We ran MACE-MPA-0 (machine-learned potential) on Ba₄SrAu in P2₁/m and found that its ΔHf is -0.22 eV atom⁻¹.
We ran GGA-PBEsol on CrCo in Pmma and found that its ΔHf is 0.00 eV atom⁻¹.
When SrCuInSe₃ in P2₁/m is calculated with GGA-PBEsol, the ΔHf is -0.92 eV atom⁻¹.
When Sc₃RuCoAl₃Ga in P6̄ is calculated with optPBE-vdW, the ΔHf is -0.62 eV atom⁻¹.
When Mg₂ZrSc₅Ru₄ in I4/mmm is calculated with rMS-RPBEl (remark: doubtful: it includes the strain energy of another functional's geometry), the ΔHf is -0.46 eV atom⁻¹.
When CsRb₃Pd₂H₄ in Amm2 is calculated with N12, the ΔHf is -0.09 eV atom⁻¹.
When Sn₂TiS₄Se₂ in C2/m is calculated with rMS-RPBEl (remark: doubtful: it includes the strain energy of another functional's geometry), the ΔHf is -0.53 eV atom⁻¹.
When InNiO₃ in Pnma is calculated with r2SCAN+rVV10, the ΔHf is -1.48 eV atom⁻¹.
When AgCl (silver chloride) in R3m is calculated with WC (remark: doubtful: it includes the strain energy of another functional's geometry), the ΔHf is -0.38 eV atom⁻¹. Experimentally, AgCl (Fm-3m) has a formation enthalpy of -127 kJ/mol (298.15 K).
We ran GGA-PBEsol on LiPoO₂Br in P2₁/m and found that its ΔHf is -1.34 eV atom⁻¹.
When LaBiAl₂O₆ in Imm2 is calculated with MACE-MPA-0 (machine-learned potential), the ΔHf is -2.83 eV atom⁻¹.
When Y₁₀CdAg in I4/mmm is calculated with WC (remark: doubtful: it includes the strain energy of another functional's geometry), the ΔHf is -0.08 eV atom⁻¹.
We ran GGA-PBEsol on LiBa₃SrBi₃O₁₂ in R3̄m and found that its ΔHf is -1.89 eV atom⁻¹.
When Nb₂TaW₆ in C2/m is calculated with r²SCAN, the ΔHf is -0.07 eV atom⁻¹.
We ran rVV10 on a two-dimensional structure of ZrTiSe₂Te₂ in P2/m (1 layer) and found that its ΔHf is -0.85 eV atom⁻¹.
We ran SOGGA on Sr5SnS6 in C2/m and found that its ΔHf is -1.84 eV atom⁻¹.
When Cd₄Zr₃ScBi₄ in I4̄2m is calculated with vdW-DF-cx (remark: doubtful: it includes the strain energy of another functional's geometry), the ΔHf is -0.29 eV atom⁻¹.
When Ta₃Mo₅ in Im3̄m is calculated with HSE06, the ΔHf is -0.18 eV atom⁻¹.
When ZrMoS2Te2 in Cm is calculated with LDA (remark: doubtful: it includes the strain energy of another functional's geometry), the ΔHf is -0.84 eV atom⁻¹.
We ran SevenNet-l3i5 (machine-learned potential) on Y₆BS₅ in C2/m and found that its ΔHf is -1.84 eV atom⁻¹.
When Nb₂V₃Al in R3̄m is calculated with HSE06 (remark: doubtful: it includes the strain energy of another functional's geometry), the ΔHf is -0.18 eV atom⁻¹.
We ran r²SCAN on HfPo in P6₃/mmc and found that its ΔHf is -0.17 eV atom⁻¹.
When RuCoNi in Pmm2 is calculated with MACE-MPA-0 (machine-learned potential), the ΔHf is 0.11 eV atom⁻¹.
When Al₄Si₂SeS in I4̄ is calculated with MACE-MPA-0 (machine-learned potential), the ΔHf is -0.32 eV atom⁻¹.